Calculated properties

Within DFT-r2SCAN, tetragonal LaAuAgGe2 (lanthanum gold silver germanide) (I-4m2, #119) is found to have a density of electronic states g(E) within roughly 0.4 eV on either side of the Fermi level of 0.259 states/eV per atom.

Within DFT-PBEsol, orthorhombic Li3Ca3Zn5Sn intermetallic (Imm2, #44) is found to have a density of electronic states g(E) within roughly 0.4 eV on either side of the Fermi level of 0.492 states/eV per atom.